Computed values

Compound  Functional  Remark  Result
SiCl3I* → SiCl3* + I* on the Si-terminated TaSi2(10-12) surface  harmonic transition-state theory on rev-vdW-DF2  this method missed its lab check on barriers  log10 of the forward rate constant in s⁻¹ (200 °C) 10.4; log10 of the forward rate constant in s⁻¹ (300 °C) 10.8; log10 of the forward rate constant in s⁻¹ (400 °C) 11.1; log10 of the reaction probability per collision from the gas (300 °C) -2.1
decomposition of chemisorbed or physisorbed CH2NH2 to surface-bound CH2NH and H on N/Ti-terminated TiN(100)  harmonic transition-state theory on r²SCAN+rVV10//rev-vdW-DF2  the same calculation in rev-vdW-DF2 missed its lab check on barriers  log10 of the forward rate constant in s⁻¹ (200 °C) 0.4; log10 of the forward rate constant in s⁻¹ (300 °C) 2.5; log10 of the forward rate constant in s⁻¹ (400 °C) 3.9; log10 of the backward rate constant in s⁻¹ (300 °C, per site at unit coverages) 7.7